According to rMS-RPBEl, a neutral fluorine interstitial (F_i) in InGa5AlAs7 (R3m) (42-atom cell, chemical potentials of the pure elements) (remark: doubtful: it includes the strain energy of another functional's geometry) has an E_form of -2.15 eV.
At the GGA-PBEsol level, aluminum-site gallium (Ga_Al) (site 2 of 2) in La12AgAl3 (P4/mmm) (1 in every 6 substituted) shows a substitutional energy of -0.34 eV.
At the HSE level, a neutral vacant zirconium site (Va_Zr) in Zr4Ni7Ge6 (Im-3m) (34-atom supercell) shows a mean density of states in a window of roughly ±0.4 eV centred on E_F of 0.524 states/eV per atom.
According to r²SCAN+D3(BJ), the (1 0 0) face of Mg2C3 (C2/m) (18.6 Å thin film) has a valence band maximum below the vacuum level of 4.09 eV.
According to HISS+SOC, the (0001) face of SrAg2S2 (P-3m1) (13.8 Å thin film) has an electron affinity (EA) of 3.02 eV.
According to r²SCAN, neutral tin on the selenium site (Sn_Se) (next to 2 Mn, 1 Sn and 1 Zn) in MnZnSnSe4 (Imma) (28-atom supercell) has an avg. 1NN radial relaxation around the defect (+ outward, − inward) of 0.136 angstrom and a largest atomic shift in the host crystal of 0.257 angstrom.
According to DFT-LDA, selenium-site antimony (Sb_Se) in Rb2Cd2OSe2 (C2/m) (1 in every 8 substituted) (remark: doubtful) has a M_tot per cell of 0.331 μ_B and a largest atomic spin magnetic moment of 0.176 μ_B.
According to r²SCAN+SOC, neutral tantalum on the platinum site (Ta_Pt) (site 4 of 4) in Ta2Pt9In (P4/mmm) (24-atom supercell) has a mean density of states in a window of roughly ±0.4 eV centred on E_F of 0.467 states/eV per atom.
At the WC level, oxygen-site phosphorus (P_O) (4-fold site) in CaGeO3 perovskite (Pnma) (1 in every 24 substituted) shows a M_tot per cell of 1 μ_B and a largest atomic spin magnetic moment of 0.634 μ_B.
According to r²SCAN, a neutral Ta-on-In antisite in InTaO4 (I41md) (24-atom cell) has an avg. 1NN radial relaxation around the defect (+ outward, − inward) of -0.136 angstrom and a largest atomic shift in the host crystal of 0.199 angstrom.
According to GGA-PBEsol, oxygen-site sulfur (S_O) (site 1 of 4) in Ba2Ta5O9 (P4/mmm) (1 in every 18 substituted) (remark: doubtful: two programs disagree under PBEsol) has a substitutional energy of 5.53 eV.
At the GGA-PBEsol level, K2AuI3Br2 (P-1) shows an atomic volume of 37.2 Å3/atom.